V₂O₃F (space group Amm2); PBE+U; volume per atom: 11 Å^3/atom
Rb₂Na₃N₁₅ (space group P1̄); r2SCAN; volume per atom: 17 Å^3/atom
TiW2B4 (space group Immm), no spin; PBE; volume per atom: 10 Å^3/atom
NaNH₇B (space group Cc); r2SCAN; volume per atom: 10 Å^3/atom